First-principles data

According to DFT (LDA), AlB$_2$ (P6/mmm, #191) (+1% axial strain along [0001] at fixed cross-section) has a lowest Γ-point phonon frequency excluding acoustic modes (imaginary reported as negative) of 292.6 cm^-1.